First-principles data

crystal & symmetry & system & theory & result & expt. \\
\hline
CuNCO & Cm & +1.2% uniaxial strain along [010] & r²SCAN+rVV10 & calculated band gap 2.50 eV & - \\
ordered Ge$_{0.1875}$Si$_{0.8125}$ & R3m, rhombohedral & - & DFT (r2SCAN) & calculated band gap 0.73 eV & - \\
TiNiZn$_{4}$Cd$_{2}$ & P4/mmm, tetragonal & - & DFT-PBEsol & calculated band gap 0.00 eV & - \\
Cu3Au-type VPt$_{3}$ & - & - & DFT (r2SCAN) & elastic constant C12 192.8 GPa; elastic constant C44 142.3 GPa; largest spin moment on one atom 1.736 μB; Poisson's ratio (Hill average) 0.298; longitudinal speed of sound in a polycrystal 4.777 km/s; transverse speed of sound in a polycrystal 2.561 km/s & VPt3 (phase not stated): ordered moment 1 μB (for V, 1.7 K, atomically ordered) \\